## monoclinic PbCs<sub>2</sub>Se<sub>2</sub> [Pm, No. 6]
GGA-PBE results
density: 4.57 g/cm³
energy above competing phases: 31 meV/atom
cohesive energy: 2.77 eV/atom